First-principles data

Formula & Symmetry & System & Functional & Result & observed \\
\hline
AuMg3 & Pm-3m & - & r²SCAN & density 5.75 g/cm³; cohesive energy 2.46 eV/atom; states at Fermi level 0.295 per eV per atom & - \\
Cu5S4Sc & P2/m & nonmagnetic calculation & r²SCAN & density 5.09 g/cm³; cohesive energy 4.22 eV/atom & - \\
Ta2Os4PtAu & I4/mmm & - & GGA-PBE & density 20.34 g/cm³; energy above competing phases 64 meV/atom; cohesive energy 7.49 eV/atom; states at Fermi level 0.41 per eV per atom & - \\
Hf3Ni2Sn3 & Cmcm & - & GGA-PBE & density 10.94 g/cm³; energy above competing phases 183 meV/atom; cohesive energy 5.15 eV/atom; states at Fermi level 0.84 per eV per atom & - \\
AuNdSb & P6_3/mmc & - & GGA-PBE & density 9.79 g/cm³; energy above competing phases -4 meV/atom; states at Fermi level 0.07 per eV per atom & - \\
Y2NiSi3 & C2221 & - & r²SCAN & density 4.83 g/cm³; energy above competing phases 15 meV/atom; cohesive energy 5.37 eV/atom; states at Fermi level 0.37 per eV per atom & - \\
CaMgAg & Pnma & - & GGA-PBE & density 3.78 g/cm³; energy above competing phases -49 meV/atom; cohesive energy 2.28 eV/atom; states at Fermi level 0.54 per eV per atom & - \\
Cr2O6U & P-31m & - & r2SCAN+U & density 7.25 g/cm³; energy above competing phases -18 meV/atom & Cr2O6U (phase not stated): density 7.31 g/cm³ (calculated from X-ray cell, powder X-ray diffraction) \\